Crystal, Space group, Method, Magnetization M [μB per atom]
rhombohedral Ag2HfBr6, R-3, r²SCAN+D4, 0.00